{"compound": "Sc at the Σ11 STGB (boundary plane (113), tilt axis [1-10]) in fcc Cu", "system": "substitutional at Cu site, 1.18 solute atoms/nm²", "method": "PBEsol + Landauer transport", "remark": "the same calculation in r2SCAN missed its lab check on pure metals' clean boundaries; may not be converged", "added area-specific resistance vs. the undoped boundary [fΩ m²]": 0.0975, "areal resistance [fΩ m²]": 0.163, "average probability of electron reflection [%]": 15.6, "ballistic Landauer conductance per unit area [×10¹⁵ S/m²]": 0.9594}
{"compound": "Σ17 (530)[001] symmetric tilt boundary in bcc molybdenum containing phosphorus impurities", "system": "interstitial solute, areal density 1.15 nm⁻²", "method": "LAK + Landauer transport", "remark": "the same calculation in r2SCAN missed its lab check on pure metals' clean boundaries; may not be converged", "added area-specific resistance vs. the undoped boundary [fΩ m²]": -0.042, "areal resistance [fΩ m²]": 0.895, "average probability of electron reflection [%]": 50.8, "ballistic Landauer conductance per unit area [×10¹⁵ S/m²]": 0.5681}